Computed values

Formula; Symmetry; Method; ħω_p (Drude) [eV]
orthorhombic TiOCl; #59; r2SCAN, from the optical spectrum; 3.18